Computed values

[AM05] tetragonal K2 Na1 O8 Ta1 (space group I4̄2m, #121): elastic stiffness constant C11 = 88.78 GPa, elastic stiffness constant C12 = 17.67 GPa, elastic stiffness constant C13 = 20.87 GPa, elastic stiffness constant C33 = 38.29 GPa, elastic stiffness constant C44 = 7.33 GPa
[SevenNet-0 (machine-learned potential)] rhombohedral Au5 W1 (space group R32, #155): elastic stiffness constant C11 = 240.1 GPa, elastic stiffness constant C12 = 181.8 GPa, elastic stiffness constant C13 = 148.9 GPa, elastic stiffness constant C33 = 143.3 GPa, elastic stiffness constant C44 = 0.34 GPa
[SevenNet-l3i5+D3(BJ) (machine-learned potential)] trigonal Ge1 In1 Sb1 Se1 (space group P3m1, #156): elastic stiffness constant C11 = 38.17 GPa, elastic stiffness constant C12 = 40.33 GPa, elastic stiffness constant C13 = 17.98 GPa, elastic stiffness constant C33 = 32.89 GPa, elastic stiffness constant C44 = -15.29 GPa
[PBEsol] SnHgS2 (space group P3m1): elastic stiffness constant C11 = 78.72 GPa, elastic stiffness constant C12 = 23.16 GPa, elastic stiffness constant C13 = 4.44 GPa, elastic stiffness constant C33 = 14.20 GPa, elastic stiffness constant C44 = -3.04 GPa
[PBEsol] tetragonal Ru3 W5 (space group P4/mmm, #123) (remark: doubtful: the cell is unstable against strain in DFT): elastic stiffness constant C11 = 279.5 GPa, elastic stiffness constant C12 = 371.2 GPa, elastic stiffness constant C13 = 278.1 GPa, elastic stiffness constant C33 = 343.0 GPa, elastic stiffness constant C44 = 110.1 GPa
[PET-OMAD-S (machine-learned potential)] rhombohedral Au1 In1 Se2 (space group R3̄m, #166): elastic stiffness constant C11 = 54.31 GPa, elastic stiffness constant C12 = 29.63 GPa, elastic stiffness constant C13 = 43.25 GPa, elastic stiffness constant C33 = 200.3 GPa, elastic stiffness constant C44 = 2.73 GPa
[MACE-MPA-0 (machine-learned potential)] tetragonal Cu1 Ti4 (space group I4/m, #87) (remark: doubtful: the cell is unstable against strain in DFT): elastic stiffness constant C11 = 135.1 GPa, elastic stiffness constant C12 = 91.72 GPa, elastic stiffness constant C13 = 86.84 GPa, elastic stiffness constant C33 = 159.0 GPa, elastic stiffness constant C44 = 54.12 GPa
[HSE06] cubic In1 Mg1 Pt1 Zn1 (space group F4̄3m, #216) (remark: doubtful: the cell is unstable against strain in DFT): elastic stiffness constant C11 = 90.14 GPa, elastic stiffness constant C12 = 105.8 GPa, elastic stiffness constant C44 = 60.74 GPa
[SevenNet-0 (machine-learned potential)] hexagonal Ag1 Bi1 Cd1 (space group P6₃mc, #186): elastic stiffness constant C11 = 56.64 GPa, elastic stiffness constant C12 = 60.12 GPa, elastic stiffness constant C13 = 45.88 GPa, elastic stiffness constant C33 = 59.11 GPa, elastic stiffness constant C44 = 8.63 GPa
[PET-OMat-S (machine-learned potential)] tetragonal S4 Sn1 Zn3 (space group I4̄2m, #121) (remark: doubtful: the cell is unstable against strain in DFT): elastic stiffness constant C11 = 72.10 GPa, elastic stiffness constant C12 = 51.28 GPa, elastic stiffness constant C13 = 50.73 GPa, elastic stiffness constant C33 = 62.55 GPa, elastic stiffness constant C44 = -434.2 GPa
[PET-OMAD-S (machine-learned potential)] tetragonal Ga4 V2 Zn1 (space group I4/mmm, #139) (remark: doubtful: the cell is unstable against strain in DFT): elastic stiffness constant C11 = 96.86 GPa, elastic stiffness constant C12 = 147.7 GPa, elastic stiffness constant C13 = 72.29 GPa, elastic stiffness constant C33 = 197.2 GPa, elastic stiffness constant C44 = 56.49 GPa
[MACE-MPA-0 (machine-learned potential)] tetragonal Au1 Cu3 Pd2 (space group P4/mmm, #123): elastic stiffness constant C11 = 139.7 GPa, elastic stiffness constant C12 = 148.4 GPa, elastic stiffness constant C13 = 135.1 GPa, elastic stiffness constant C33 = 172.8 GPa, elastic stiffness constant C44 = 83.16 GPa
[MACE-MPA-0 (machine-learned potential)] rhombohedral Hg1 Pb3 Se3 Te1 (space group R3m, #160) (remark: doubtful: the cell is unstable against strain in DFT): elastic stiffness constant C11 = -2.74 GPa, elastic stiffness constant C12 = 101.9 GPa, elastic stiffness constant C13 = 35.74 GPa, elastic stiffness constant C33 = 60.54 GPa, elastic stiffness constant C44 = -72.27 GPa
[PBEsol] trigonal Cd2 Rh3 Sb1 (space group P3̄m1, #164) (remark: doubtful: the cell is unstable against strain in DFT): elastic stiffness constant C11 = 251.2 GPa, elastic stiffness constant C12 = 154.5 GPa, elastic stiffness constant C13 = 112.1 GPa, elastic stiffness constant C33 = 285.0 GPa, elastic stiffness constant C44 = 15.91 GPa
[PET-MAD-S 1.6+D3(BJ) (machine-learned potential)] NaBrF2 (space group P63/mmc) (remark: doubtful: the cell is unstable against strain in DFT): elastic stiffness constant C11 = 42.56 GPa, elastic stiffness constant C12 = 14.90 GPa, elastic stiffness constant C13 = 24.92 GPa, elastic stiffness constant C33 = 87.88 GPa, elastic stiffness constant C44 = -10.93 GPa
[PET-MAD-S 1.6 (machine-learned potential)] tetragonal Be4 Pb1 S1 Se4 (space group I4̄m2, #119) (remark: doubtful: the cell is unstable against strain in DFT): elastic stiffness constant C11 = 118.1 GPa, elastic stiffness constant C12 = 19.06 GPa, elastic stiffness constant C13 = 51.18 GPa, elastic stiffness constant C33 = 115.0 GPa, elastic stiffness constant C44 = -197.0 GPa